TiN(001)/Pb-terminated tetragonal perovskite-type PbTiO3(100) / r2SCAN+rVV10 / equilibrium interface separation d_eq 2.26 Å
Cu(111)/lithiophosphate-type Li3PO4(110) / r2SCAN+rVV10 / equilibrium interface separation d_eq 2.26 Å
Ag(111)/K2NiF4-type Sr2TiO4(001) / r2SCAN+rVV10 / equilibrium interface separation d_eq 2.72 Å
TiN(001)/antifluorite-type Li2O(111) / r2SCAN+rVV10 / equilibrium interface separation d_eq 2.10 Å
Pt(111)/Al2O3(0001) (corundum type) / r2SCAN+rVV10 / equilibrium interface separation d_eq 2.32 Å
Ag(111)/orthorhombic perovskite-type SrHfO3(001) / r2SCAN+rVV10 / equilibrium interface separation d_eq 2.15 Å
Rh(111) on TiAl-ended Ti3AlN(111) (antiperovskite structure) / r2SCAN+rVV10 / equilibrium interface separation d_eq 1.99 Å
Cr(110)/rhombohedral perovskite-type LaAlO3(10−14) / r2SCAN+rVV10 / equilibrium interface separation d_eq 1.48 Å
Ir(111)/scheelite-type BaWO4(001) / r2SCAN+rVV10 / equilibrium interface separation d_eq 2.15 Å
La(111)/Mg-terminated cubic perovskite-type KMgF3(001) / r2SCAN+rVV10 / equilibrium interface separation d_eq 2.78 Å
In(101)/Sn-terminated orthorhombic perovskite-type SrSnO3(010) / r2SCAN+rVV10 / equilibrium interface separation d_eq 1.89 Å
Ir(111)/HfO2(001) (tetragonal zirconia type) / r2SCAN+rVV10 / equilibrium interface separation d_eq 2.01 Å
Cd(0001)/Al2O3(0001) (corundum type) / r2SCAN+rVV10 / equilibrium interface separation d_eq 2.28 Å
Pd(111)/B-type pentoxide-type Ta2O5(110) / r2SCAN+rVV10 / equilibrium interface separation d_eq 2.02 Å
Sb(0001)/scheelite-type SrMoO4(001) / r2SCAN+rVV10 / equilibrium interface separation d_eq 2.75 Å
Al(111) on AlF3(10−10) (rhombohedral trifluoride structure) / r2SCAN+rVV10 / equilibrium interface separation d_eq 2.78 Å